Relaxed structures from a DFT study of C on N's site next to interstitial H in Si3N4 (P63/m)

They can include metastable forms and reference structures, such as a clean host or a free molecule. Learned potentials proposed many of the starting structures, and made any amorphous part.

A periodic cell (CHN95Si72, charge -2), relaxed in HSE06:
169
Lattice="0 -13.173 0 11.4082 -6.5865 0 -3.8027 6.5865 11.6245" pbc="T T T"
N 8.613 -15.337 0.712
Si 5.406 -14.71 0.718
Si 10.025 -14.326 0.718
N 5.254 -12.992 0.715
N 1.364 -11.23 0.697
N 8.988 -11.187 0.715
Si -0.202 -10.495 0.731
Si 7.394 -10.495 0.731
N -0.002 -8.771 0.707
N 7.602 -8.781 0.736
Si 1.585 -8.073 0.713
Si 9.192 -8.1 0.733
N 1.371 -6.351 0.707
N 9.026 -6.377 0.727
N 5.175 -4.635 0.733
Si 3.594 -3.926 0.726
N 1.033 -2.184 0.717
N 3.818 -2.219 0.706
Si 2.445 -1.17 0.718
N 4.791 -8.773 0.787
Si 6.186 -7.767 0.756
N 3.838 -11.034 2.066
N 2.414 -8.446 2.144
N 10.337 -17.521 2.157
Si 7.819 -15.845 2.173
N 6.226 -15.161 2.176
N 2.44 -13.419 2.158
N 9.977 -13.363 2.164
Si 5.2 -12.031 2.169
Si 2.217 -11.675 2.177
Si 9.819 -11.64 2.172
N 6.619 -11.019 2.183
N 10.06 -8.535 2.174
N 6.252 -6.777 2.18
Si 1.371 -5.434 2.181
Si 8.99 -5.412 2.175
Si 6.02 -5.069 2.184
N 0.001 -4.378 2.171
N 2.783 -4.419 2.18
N 7.6 -4.383 2.183
Si 0.228 -2.667 2.179
Si 3.935 -9.303 2.351
N 8.599 -15.317 3.628
Si 5.396 -14.7 3.632
Si 10.009 -14.305 3.627
N 5.242 -12.979 3.634
C 1.362 -11.225 3.637
N 8.998 -11.19 3.629
Si -0.209 -10.489 3.633
Si 7.407 -10.487 3.632
H 3.126 -9.774 3.633
N 7.676 -8.776 3.635
N -0.045 -8.749 3.63
N 4.975 -8.736 3.634
Si 1.568 -8.124 3.632
Si 9.245 -8.085 3.636
Si 6.314 -7.718 3.636
N 1.372 -6.371 3.633
N 9.034 -6.362 3.633
N 5.174 -4.629 3.635
Si 3.592 -3.919 3.635
N 1.03 -2.177 3.638
N 3.808 -2.209 3.634
Si 2.434 -1.145 3.637
Si 3.936 -9.303 4.917
Si 5.2 -12.03 5.1
Si 2.218 -11.677 5.096
N 6.619 -11.018 5.081
N 2.415 -8.445 5.12
N -1.43 -6.776 5.09
N 6.25 -6.776 5.092
Si 1.371 -5.434 5.086
Si 8.99 -5.412 5.09
Si -1.589 -5.052 5.087
Si 6.019 -5.069 5.086
N 0.001 -4.378 5.093
N 2.783 -4.42 5.089
N 7.6 -4.382 5.082
Si 0.228 -2.667 5.099
Si 7.818 -2.671 5.082
N 6.225 -1.988 5.089
N -1.348 -1.948 5.098
N 2.44 -0.247 5.118
N -1.071 2.238 5.109
N 3.838 -11.034 5.203
N 8.614 -15.334 6.541
N 8.987 -11.186 6.541
Si -0.199 -10.496 6.534
Si 7.393 -10.493 6.534
N 4.792 -8.775 6.481
N 7.602 -8.779 6.535
Si 9.192 -8.1 6.538
Si 6.185 -7.766 6.516
Si -1.38 -7.739 6.534
N 9.023 -6.375 6.538
N 5.174 -4.632 6.537
Si 3.592 -3.926 6.544
Si 5.403 -1.537 6.547
N 5.255 -12.992 6.555
N 1.366 -11.233 6.577
N 0 -8.773 6.552
Si 1.588 -8.074 6.551
N 1.372 -6.353 6.559
N 1.031 -2.185 6.563
N 3.817 -2.219 6.564
Si 2.442 -1.172 6.558
Si 4.016 -9.264 7.939
Si 5.184 -12.021 7.99
N 3.803 -10.985 8.021
N 6.588 -10.998 7.988
N 2.429 -8.549 7.993
N -1.411 -6.788 7.989
N 6.186 -6.804 7.979
Si 1.368 -5.421 8.005
Si -1.594 -5.062 7.991
Si 6.015 -5.081 7.985
N -0.008 -4.38 8.006
N 2.782 -4.416 8
N 7.605 -4.396 7.985
Si 0.21 -2.668 8.015
Si 7.819 -2.68 7.991
N -1.374 -1.959 7.993
N 6.231 -1.99 8.005
N 2.411 -0.221 8.015
Si -2.415 1.158 7.986
Si 2.213 1.508 8.006
N -1.021 2.184 7.998
Si 7.393 -10.497 9.442
N 0.005 -8.786 9.441
N 4.819 -8.771 9.422
N 7.605 -8.78 9.436
Si 1.598 -8.11 9.441
Si -1.373 -7.744 9.438
Si 6.216 -7.748 9.431
N 1.408 -6.383 9.449
N -2.434 -4.622 9.438
N 5.176 -4.622 9.436
Si 3.591 -3.916 9.45
Si -2.212 -1.517 9.445
N -2.4 0.21 9.439
N 5.222 0.201 9.448
Si -0.204 2.67 9.445
N -2.782 4.413 9.442
N 1.014 -2.179 9.473
N 3.805 -2.202 9.459
Si 5.394 -1.523 9.451
Si 2.419 -1.165 9.468
N 1.374 1.953 9.463
Si 5.192 -12.018 10.899
N 3.804 -10.988 10.907
N 6.583 -10.987 10.891
Si 4.019 -9.271 10.878
N 2.431 -8.577 10.886
N -1.393 -6.802 10.888
N 6.187 -6.791 10.884
Si 1.377 -5.435 10.906
Si -1.592 -5.072 10.893
Si 6.012 -5.066 10.889
N -0.002 -4.395 10.877
N 2.787 -4.416 10.901
N 7.598 -4.379 10.877
Si 7.816 -2.668 10.896
N -1.377 -1.958 10.893
N 6.232 -1.964 10.904
N 2.39 -0.221 10.919
Si -2.432 1.169 10.886
Si 2.214 1.502 10.91
N -1.02 2.173 10.895
Si 0.21 -2.673 10.954

A periodic cell (CHN95Si72), relaxed in HSE06:
169
Lattice="0 -13.173 0 11.4082 -6.5865 0 -3.8027 6.5865 11.6245" pbc="T T T"
N 8.627 -15.355 0.727
Si 5.405 -14.689 0.721
Si 10.028 -14.336 0.728
N 5.212 -12.966 0.723
N 1.37 -11.212 0.725
N 8.993 -11.188 0.72
Si -0.218 -10.51 0.727
Si 7.396 -10.5 0.726
N -0.003 -8.793 0.726
N 4.818 -8.764 0.727
N 7.599 -8.786 0.738
Si 1.591 -8.124 0.732
Si 6.22 -7.741 0.729
N 1.423 -6.399 0.735
N 8.966 -6.359 0.749
N 5.175 -4.62 0.728
Si 3.593 -3.911 0.73
N 1.08 -2.23 0.745
N 3.822 -2.198 0.723
Si 2.441 -1.164 0.732
Si 9.178 -8.085 0.778
N 10.384 -17.586 2.184
Si 7.815 -15.842 2.181
N 6.236 -15.132 2.174
N 2.394 -13.381 2.18
N 9.999 -13.378 2.175
Si 5.184 -12.018 2.175
Si 2.21 -11.656 2.179
Si 9.821 -11.651 2.179
N 3.802 -10.979 2.176
N 6.591 -11.002 2.178
Si 4.014 -9.264 2.182
N 2.426 -8.568 2.185
N 10.042 -8.543 2.214
N 6.191 -6.791 2.182
Si 1.385 -5.436 2.181
Si 8.97 -5.418 2.195
Si 6.009 -5.065 2.183
N 0.003 -4.394 2.18
N 2.789 -4.418 2.182
N 7.594 -4.379 2.195
Si 0.218 -2.676 2.184
N 8.628 -15.346 3.631
Si 5.393 -14.69 3.622
Si 10.029 -14.326 3.631
N 5.208 -12.965 3.626
N 1.372 -11.205 3.631
N 8.982 -11.202 3.631
Si -0.213 -10.499 3.634
Si 7.397 -10.496 3.631
N 0 -8.782 3.633
N 4.824 -8.762 3.632
N 7.608 -8.779 3.639
Si 1.592 -8.109 3.635
Si 6.226 -7.739 3.635
N 1.41 -6.383 3.634
N 9.005 -6.375 3.645
N 5.176 -4.615 3.637
Si 3.591 -3.912 3.634
N 1.023 -2.178 3.64
N 3.804 -2.195 3.628
Si 2.422 -1.156 3.634
Si 9.2 -8.1 3.656
Si 5.181 -12.014 5.076
Si 2.21 -11.652 5.084
N 3.801 -10.974 5.078
N 6.587 -10.996 5.082
Si 4.014 -9.259 5.084
N 2.429 -8.556 5.087
N -1.407 -6.791 5.084
N 6.197 -6.789 5.088
Si 1.38 -5.431 5.086
Si 8.983 -5.428 5.095
Si -1.591 -5.066 5.085
Si 6.014 -5.063 5.088
N 0 -4.39 5.087
N 2.784 -4.411 5.087
N 7.604 -4.387 5.093
Si 0.213 -2.675 5.091
Si 7.818 -2.671 5.082
N -1.372 -1.968 5.102
N 6.234 -1.965 5.069
N 2.393 -0.204 5.086
N -1.02 2.176 5.088
N 8.628 -15.349 6.532
N 5.203 -12.961 6.526
N 1.373 -11.203 6.536
N 8.978 -11.205 6.538
Si -0.212 -10.499 6.539
Si 7.393 -10.498 6.537
N 0.001 -8.782 6.54
N 4.823 -8.759 6.536
N 7.605 -8.781 6.542
Si 1.591 -8.105 6.538
Si 9.197 -8.108 6.548
Si -1.38 -7.742 6.536
Si 6.226 -7.739 6.539
N 1.407 -6.381 6.537
N 9.014 -6.382 6.545
N 5.179 -4.615 6.542
Si 3.593 -3.91 6.539
N 1.022 -2.178 6.544
N 3.805 -2.193 6.532
Si 5.397 -1.513 6.515
Si 2.423 -1.154 6.538
Si 5.168 -12.005 7.976
N 3.791 -10.966 7.976
N 6.582 -10.999 7.987
Si 4.012 -9.256 7.986
N 2.433 -8.546 7.989
N -1.407 -6.794 7.991
N 6.195 -6.791 7.996
Si 1.381 -5.433 7.99
Si -1.592 -5.069 7.991
Si 6.018 -5.064 7.994
N 0 -4.394 7.993
N 2.788 -4.416 7.992
N 7.609 -4.393 7.996
Si 0.212 -2.679 7.994
Si 7.823 -2.675 7.989
N -1.376 -1.982 7.996
N 6.239 -1.956 7.957
N 2.388 -0.205 7.991
Si -2.418 1.152 7.997
Si 2.206 1.521 7.989
N -1.014 2.169 7.992
Si 7.388 -10.51 9.444
N 0.019 -8.784 9.447
N 4.824 -8.769 9.441
N 7.603 -8.793 9.448
Si 1.603 -8.102 9.443
Si -1.362 -7.751 9.439
Si 6.225 -7.749 9.443
N 1.409 -6.379 9.443
N -2.433 -4.626 9.445
Si 3.593 -3.913 9.444
N 1.016 -2.178 9.448
N 3.796 -2.2 9.433
Si -2.211 -1.537 9.447
Si 5.376 -1.499 9.393
Si 2.417 -1.155 9.444
N -2.38 0.188 9.443
N 5.163 0.228 9.422
N 1.373 1.967 9.444
Si -0.21 2.675 9.444
N -2.723 4.357 9.428
N 5.19 -4.601 9.452
Si 5.155 -12.019 10.898
N 3.789 -10.97 10.898
N 6.581 -11.021 10.898
Si 4.015 -9.26 10.896
N 2.44 -8.544 10.895
N -1.416 -6.803 10.898
N 6.188 -6.806 10.898
Si 1.381 -5.431 10.895
Si -1.593 -5.075 10.897
Si 6.02 -5.084 10.898
N -0.002 -4.396 10.897
N 2.787 -4.413 10.897
N 7.623 -4.444 10.899
Si 0.21 -2.68 10.9
N -1.378 -1.984 10.902
C 6.366 -1.784 10.898
H 6.939 -0.839 10.897
N 2.389 -0.207 10.899
Si -2.399 1.119 10.901
Si 2.204 1.518 10.899
N -1.016 2.17 10.899
Si -3.504 3.831 10.898

A periodic cell (CHN95Si72, charge +1, net moment 1 μB), relaxed in HSE06:
169
Lattice="0 -13.173 0 11.4082 -6.5865 0 -3.8027 6.5865 11.6245" pbc="T T T"
N 8.627 -15.354 0.725
Si 5.406 -14.691 0.72
Si 10.028 -14.338 0.723
N 5.212 -12.967 0.722
N 1.369 -11.213 0.724
N 8.997 -11.188 0.72
Si -0.216 -10.508 0.722
Si 7.4 -10.521 0.735
N -0.002 -8.793 0.712
N 4.814 -8.766 0.728
Si 1.59 -8.122 0.728
Si 6.198 -7.732 0.739
N 1.425 -6.399 0.734
N 5.175 -4.618 0.729
Si 3.591 -3.909 0.729
N 1.082 -2.23 0.745
N 3.822 -2.197 0.724
Si 2.443 -1.163 0.731
N 7.597 -8.785 0.844
Si 9.193 -8.07 0.789
N 8.966 -6.353 0.751
N 10.386 -17.581 2.181
Si 7.817 -15.834 2.181
N 6.235 -15.133 2.175
N 2.396 -13.381 2.18
N 10.002 -13.38 2.172
Si 5.168 -12.029 2.176
Si 2.203 -11.658 2.179
Si 9.833 -11.658 2.173
N 3.798 -10.982 2.177
N 6.587 -11.015 2.182
Si 4.002 -9.27 2.177
N 2.422 -8.569 2.182
N 10.054 -8.541 2.218
N 6.183 -6.78 2.187
Si 1.391 -5.44 2.181
Si 8.972 -5.404 2.191
Si 6.007 -5.044 2.184
N 0.008 -4.396 2.181
N 2.789 -4.417 2.183
N 7.595 -4.373 2.197
Si 0.236 -2.684 2.184
N 8.627 -15.341 3.631
Si 5.393 -14.695 3.623
Si 10.031 -14.327 3.63
N 5.203 -12.971 3.627
N 1.369 -11.207 3.632
N 8.991 -11.207 3.629
Si 7.398 -10.567 3.63
Si -0.212 -10.496 3.633
N 0 -8.782 3.629
N 4.815 -8.767 3.631
N 7.608 -8.779 3.64
Si 1.59 -8.109 3.634
Si 6.164 -7.705 3.635
N 1.414 -6.384 3.635
N 9.006 -6.365 3.644
N 5.174 -4.607 3.638
Si 3.586 -3.908 3.636
N 1.03 -2.18 3.641
N 3.804 -2.195 3.632
Si 2.427 -1.153 3.636
Si 9.261 -8.062 3.657
Si 5.165 -12.025 5.076
Si 2.204 -11.655 5.086
N 3.797 -10.976 5.077
N 6.583 -11.008 5.076
Si 4.002 -9.265 5.088
N 2.426 -8.556 5.087
N -1.404 -6.793 5.084
N 6.188 -6.779 5.082
Si 1.387 -5.436 5.087
Si 8.985 -5.414 5.099
Si -1.579 -5.073 5.088
Si 6.012 -5.043 5.088
N 0.005 -4.393 5.085
N 2.784 -4.408 5.09
N 7.604 -4.381 5.091
Si 0.232 -2.683 5.091
Si 7.819 -2.664 5.083
N -1.358 -1.965 5.097
N 6.232 -1.966 5.071
N 2.395 -0.205 5.089
N -1.019 2.18 5.088
N 7.606 -8.781 6.441
N 8.626 -15.346 6.535
N 5.203 -12.963 6.527
N 1.372 -11.206 6.538
N 8.984 -11.205 6.535
Si -0.21 -10.497 6.541
Si 7.398 -10.521 6.527
N 0.002 -8.782 6.539
N 4.822 -8.763 6.533
Si 1.59 -8.104 6.54
Si 9.215 -8.093 6.539
Si -1.378 -7.744 6.538
Si 6.205 -7.731 6.529
N 1.411 -6.38 6.54
N 9.012 -6.378 6.542
N 5.177 -4.614 6.543
Si 3.591 -3.908 6.542
N 1.024 -2.177 6.544
N 3.806 -2.193 6.544
Si 5.398 -1.515 6.519
Si 2.426 -1.152 6.542
Si 5.166 -12.004 7.974
N 3.792 -10.966 7.975
N 6.583 -10.992 7.976
Si 4.008 -9.257 7.988
N 2.432 -8.546 7.989
N -1.406 -6.795 7.991
N 6.201 -6.795 7.985
Si 1.383 -5.432 7.992
Si -1.589 -5.073 7.993
Si 6.02 -5.062 7.991
N 0 -4.393 7.991
N 2.787 -4.411 7.997
N 7.609 -4.393 7.994
Si 0.213 -2.681 7.992
Si 7.823 -2.674 7.991
N -1.381 -1.984 7.985
N 6.236 -1.959 7.962
N 2.394 -0.207 7.997
Si -2.416 1.157 7.999
Si 2.206 1.519 7.992
N -1.013 2.17 7.993
Si 7.391 -10.512 9.438
N 0.02 -8.784 9.447
N 4.824 -8.769 9.439
N 7.603 -8.793 9.406
Si 1.603 -8.102 9.444
Si -1.361 -7.751 9.44
Si 6.221 -7.75 9.437
N 1.414 -6.377 9.446
N -2.432 -4.626 9.443
Si 3.596 -3.917 9.448
N 1.012 -2.175 9.447
Si -2.21 -1.533 9.441
Si 5.378 -1.496 9.397
Si 2.414 -1.155 9.449
N -2.38 0.189 9.441
N 5.168 0.23 9.421
N 1.373 1.962 9.447
Si -0.208 2.676 9.445
N -2.727 4.36 9.43
N 5.19 -4.608 9.45
N 3.797 -2.201 9.472
Si 5.157 -12.014 10.894
N 3.79 -10.969 10.899
N 6.582 -11.017 10.892
Si 4.015 -9.258 10.896
N 2.44 -8.545 10.895
N -1.414 -6.803 10.898
N 6.191 -6.808 10.892
Si 1.379 -5.431 10.897
Si -1.594 -5.077 10.897
Si 6.024 -5.088 10.894
N -0.003 -4.395 10.898
N 2.787 -4.404 10.907
N 7.624 -4.446 10.9
Si 0.204 -2.681 10.896
N -1.382 -1.984 10.896
C 6.362 -1.789 10.905
H 6.934 -0.843 10.91
N 2.396 -0.212 10.909
Si -2.396 1.12 10.901
Si 2.206 1.521 10.901
N -1.016 2.171 10.899
Si -3.502 3.829 10.9

A periodic cell (CHN95Si72, charge +2), relaxed in HSE06:
169
Lattice="0 -13.173 0 11.4082 -6.5865 0 -3.8027 6.5865 11.6245" pbc="T T T"
N 8.638 -15.184 0.714
Si 5.353 -14.676 0.729
Si 10.09 -14.263 0.72
N 5.196 -12.96 0.725
N 1.39 -11.194 0.725
N 8.984 -11.208 0.722
Si -0.175 -10.472 0.729
Si 7.392 -10.524 0.725
N 0.018 -8.763 0.726
N 4.822 -8.78 0.725
N 7.613 -8.808 0.726
Si 9.223 -8.193 0.72
Si 1.615 -8.096 0.725
Si 6.23 -7.786 0.729
N 9.151 -6.475 0.714
N 1.411 -6.376 0.722
N 5.028 -4.688 0.714
Si 3.504 -3.891 0.72
N 1.013 -2.177 0.722
N 3.777 -2.19 0.726
Si 2.401 -1.14 0.725
C 7.606 -4.391 1.558
Si 7.802 -15.733 2.096
Si 9.093 -5.477 2.096
Si 5.922 -5.137 2.096
N 10.443 -17.588 2.183
N 6.208 -15.095 2.183
N 2.383 -13.375 2.182
N 10.035 -13.357 2.191
Si 5.179 -12.014 2.184
Si 2.217 -11.651 2.184
Si 9.819 -11.637 2.183
N 3.803 -10.978 2.188
N 6.589 -11.01 2.181
Si 4.013 -9.268 2.184
N 10.034 -8.599 2.19
N 2.437 -8.549 2.181
N 6.166 -6.837 2.183
Si 1.366 -5.438 2.183
N 0 -4.391 2.172
N 2.748 -4.391 2.19
Si 0.224 -2.685 2.183
N 8.615 -15.368 3.594
Si 5.373 -14.662 3.635
Si 10.048 -14.325 3.62
N 5.196 -12.95 3.648
N 1.398 -11.198 3.648
N 8.979 -11.202 3.635
Si -0.172 -10.495 3.635
Si 7.393 -10.51 3.635
N 0.008 -8.784 3.634
N 4.814 -8.785 3.648
N 7.6 -8.788 3.634
Si 1.603 -8.103 3.635
Si 9.189 -8.126 3.62
Si 6.209 -7.776 3.635
N 1.409 -6.383 3.635
N 9.004 -6.363 3.594
N 5.199 -4.616 3.594
Si 3.579 -3.895 3.62
N 1.02 -2.175 3.635
N 3.801 -2.188 3.634
Si 2.413 -1.147 3.635
H 7.606 -4.391 3.862
N 7.606 -4.391 4.885
Si 7.811 -15.729 5.076
Si 5.182 -12.009 5.104
Si 2.22 -11.656 5.104
N 3.803 -10.978 5.132
N 6.589 -11.002 5.092
Si 4.006 -9.268 5.104
N 2.431 -8.553 5.092
N -1.427 -6.804 5.078
N 6.176 -6.815 5.091
Si 9.093 -5.486 5.076
Si 1.383 -5.431 5.084
Si -1.592 -5.069 5.084
Si 5.914 -5.132 5.076
N 0 -4.391 5.083
N 2.803 -4.421 5.077
Si 0.209 -2.673 5.084
N -1.375 -1.949 5.077
N 6.221 -1.941 5.091
N 2.39 -0.205 5.092
N -0.988 2.169 5.091
N 8.628 -15.36 6.526
N 8.984 -11.203 6.537
Si 7.398 -10.507 6.541
N 0.006 -8.783 6.541
N 7.602 -8.787 6.54
Si 1.598 -8.1 6.542
Si 9.193 -8.12 6.537
Si -1.367 -7.738 6.537
N 1.407 -6.379 6.537
N 9.003 -6.378 6.526
N 5.186 -4.608 6.526
Si 3.582 -3.902 6.536
N 1.018 -2.179 6.537
N 3.8 -2.191 6.54
Si 2.413 -1.153 6.542
N 5.199 -12.953 6.565
N 1.394 -11.2 6.565
Si -0.185 -10.495 6.556
N 4.815 -8.781 6.565
Si 6.215 -7.766 6.556
Si 5.379 -1.5 6.556
N 7.606 -4.391 7.906
Si 5.191 -12.01 8.021
N 6.589 -10.999 8.001
Si 4.003 -9.26 8.021
N 2.427 -8.554 8.001
N -1.413 -6.794 7.985
N 6.177 -6.804 7.997
Si 1.38 -5.431 7.991
Si -1.59 -5.066 7.991
Si 6.013 -5.078 7.988
N 0 -4.391 7.993
N 2.788 -4.414 7.985
Si 0.211 -2.677 7.991
Si 7.807 -2.668 7.988
N -1.374 -1.966 7.985
N 6.23 -1.948 7.997
N 2.392 -0.208 8.001
Si -2.411 1.159 7.988
Si 2.215 1.51 8.021
N -0.999 2.164 7.997
N 3.803 -10.978 8.121
Si 7.404 -10.495 9.444
N 0 -8.78 9.446
N 7.607 -8.783 9.446
Si 1.584 -8.101 9.444
Si -1.383 -7.739 9.441
N 1.409 -6.382 9.444
N -2.428 -4.617 9.444
N 5.181 -4.61 9.429
Si 3.591 -3.915 9.44
N 1.019 -2.175 9.444
N 3.801 -2.197 9.446
Si -2.207 -1.52 9.44
Si 2.42 -1.165 9.444
N -2.401 0.205 9.429
N -2.78 4.404 9.429
N 4.817 -8.793 9.489
Si 6.234 -7.745 9.457
Si 5.388 -1.527 9.457
N 5.187 0.225 9.489
N 1.404 1.981 9.489
Si -0.213 2.684 9.457
N 6.585 -10.973 10.91
N 2.408 -8.571 10.91
N -1.42 -6.79 10.892
N 6.238 -6.765 10.879
Si 1.377 -5.429 10.894
Si -1.587 -5.065 10.894
Si 6.016 -5.049 10.886
N 0 -4.391 10.891
N 2.788 -4.422 10.892
N 7.606 -4.391 10.873
Si 0.21 -2.68 10.894
Si 7.831 -2.686 10.886
N -1.367 -1.962 10.892
N 6.233 -2.02 10.879
N 2.416 -0.216 10.911
Si -2.438 1.147 10.886
N -1.062 2.198 10.879
Si 5.265 -12.066 10.963
Si 4.014 -9.167 10.963
Si 2.129 1.473 10.963
N 3.803 -10.978 11.506

A periodic cell (CHN95Si72, charge +1, net moment 1 μB), relaxed in HSE06:
169
Lattice="0 -13.173 0 11.4082 -6.5865 0 -3.8027 6.5865 11.6245" pbc="T T T"
N 8.626 -15.292 0.716
Si 5.376 -14.675 0.72
Si 10.052 -14.309 0.72
N 5.196 -12.957 0.719
N 1.393 -11.196 0.719
N 8.982 -11.207 0.723
Si -0.185 -10.492 0.72
Si 7.394 -10.51 0.724
N 0.01 -8.777 0.726
N 4.82 -8.783 0.719
N 7.606 -8.794 0.726
Si 1.602 -8.103 0.724
Si 9.202 -8.138 0.72
Si 6.218 -7.767 0.72
N 1.411 -6.379 0.723
N 9.064 -6.412 0.716
N 5.127 -4.644 0.716
Si 3.563 -3.902 0.72
N 1.016 -2.176 0.723
N 3.793 -2.191 0.726
Si 2.413 -1.149 0.724
N 10.455 -17.605 2.18
Si 7.806 -15.742 2.161
N 6.216 -15.077 2.18
N 2.384 -13.377 2.179
N 10.019 -13.37 2.179
Si 5.18 -12.016 2.178
Si 2.216 -11.652 2.178
Si 9.818 -11.647 2.177
N 3.803 -10.978 2.181
N 6.59 -11.008 2.179
Si 4.013 -9.267 2.178
N 2.435 -8.55 2.179
N 10.032 -8.579 2.179
N 6.146 -6.84 2.18
Si 9.084 -5.476 2.161
Si 1.375 -5.434 2.177
Si 5.928 -5.13 2.161
N 0 -4.392 2.174
N 2.766 -4.399 2.179
C 7.606 -4.392 2.17
Si 0.216 -2.68 2.177
N 8.62 -15.299 3.637
Si 5.372 -14.667 3.63
Si 10.056 -14.308 3.632
N 5.195 -12.953 3.641
N 1.397 -11.197 3.641
N 8.981 -11.206 3.632
Si -0.176 -10.492 3.63
Si 7.393 -10.512 3.633
N 0.01 -8.779 3.635
N 4.817 -8.785 3.641
N 7.604 -8.793 3.635
Si 1.604 -8.102 3.633
Si 9.201 -8.142 3.632
Si 6.213 -7.775 3.63
N 1.411 -6.38 3.632
N 9.061 -6.404 3.637
N 5.136 -4.646 3.636
Si 3.561 -3.898 3.632
N 1.016 -2.175 3.633
N 3.795 -2.19 3.635
Si 2.412 -1.147 3.633
H 7.606 -4.392 3.861
N 7.606 -4.392 4.923
Si 7.816 -15.734 5.089
Si 5.181 -12.013 5.095
Si 2.218 -11.654 5.095
N 3.803 -10.978 5.109
N 6.589 -11.004 5.088
Si 4.01 -9.268 5.095
N 2.432 -8.553 5.088
N -1.398 -6.787 5.091
N 6.191 -6.812 5.087
Si 9.086 -5.489 5.089
Si 1.375 -5.435 5.087
Si -1.59 -5.061 5.087
Si 5.915 -5.125 5.089
N 0 -4.392 5.083
N 2.774 -4.405 5.09
Si 0.216 -2.679 5.087
N -1.375 -1.983 5.091
N 6.217 -1.956 5.087
N 2.388 -0.205 5.088
N -0.999 2.18 5.087
N 8.629 -15.347 6.538
N 5.208 -12.963 6.547
N 1.381 -11.203 6.547
N 8.98 -11.203 6.539
Si -0.194 -10.493 6.55
Si 7.394 -10.507 6.541
N 0.006 -8.781 6.539
N 4.819 -8.769 6.547
N 7.604 -8.788 6.539
Si 1.599 -8.104 6.541
Si 9.197 -8.128 6.542
Si 6.222 -7.759 6.55
Si -1.362 -7.732 6.542
N 1.409 -6.382 6.539
N 9.014 -6.386 6.538
N 5.174 -4.614 6.538
Si 3.575 -3.902 6.542
N 1.019 -2.176 6.539
N 3.799 -2.192 6.539
Si 5.381 -1.51 6.55
Si 2.416 -1.151 6.541
N 7.606 -4.392 7.914
Si 5.184 -12.017 8.002
N 3.803 -10.978 8.025
N 6.586 -10.999 7.994
Si 4.012 -9.263 8.002
N 2.429 -8.558 7.994
N -1.411 -6.792 7.992
N 6.196 -6.796 7.99
Si 1.379 -5.434 7.992
Si -1.591 -5.065 7.992
Si 6.013 -5.075 7.992
N 0 -4.392 7.987
N 2.785 -4.414 7.992
Si 0.213 -2.677 7.992
Si 7.811 -2.67 7.992
N -1.373 -1.97 7.992
N 6.229 -1.968 7.99
N 2.394 -0.205 7.995
Si -2.414 1.157 7.992
Si 2.213 1.518 8.002
N -1.015 2.176 7.99
Si 7.396 -10.498 9.445
N -0.001 -8.783 9.442
N 7.606 -8.782 9.442
Si 1.59 -8.107 9.445
Si -1.381 -7.742 9.444
Si 6.227 -7.743 9.449
N 1.408 -6.383 9.442
N -2.428 -4.615 9.442
N 5.182 -4.614 9.437
Si 3.592 -3.912 9.444
N 1.021 -2.177 9.442
N 3.804 -2.197 9.442
Si -2.211 -1.521 9.444
Si 5.393 -1.522 9.449
Si 2.422 -1.157 9.445
N -2.398 0.207 9.437
Si -0.21 2.676 9.449
N -2.784 4.405 9.437
N 4.82 -8.764 9.454
N 5.211 0.207 9.454
N 1.377 1.969 9.454
Si 5.198 -12.024 10.909
N 6.589 -10.99 10.902
Si 4.011 -9.247 10.909
N 2.42 -8.56 10.902
N -1.416 -6.793 10.894
N 6.214 -6.783 10.89
Si 1.379 -5.428 10.89
Si -1.587 -5.067 10.891
Si 6.015 -5.063 10.893
N 0 -4.392 10.883
N 2.788 -4.418 10.893
N 7.606 -4.392 10.878
Si 0.209 -2.68 10.89
Si 7.82 -2.679 10.893
N -1.371 -1.964 10.893
N 6.23 -1.991 10.89
N 2.4 -0.212 10.902
Si -2.426 1.153 10.893
Si 2.2 1.509 10.909
N -1.036 2.185 10.89
N 3.803 -10.978 10.986
